Simulation summary

chromium orthovanadate (space group Cmmm, No. 65) / DFT-PBEsol / net spin moment 0.49 μB per atom
CoCdO2 (space group R-3m), on the lattice of CoNiO2 / WC / net spin moment 0.71 μB per atom
CoZnO2 (space group P3m1, No. 156) / DFT-PBEsol / net spin moment 0.73 μB per atom
vanadium dioxide, 2D sheet / DFT (LDA) / net spin moment 0.33 μB per atom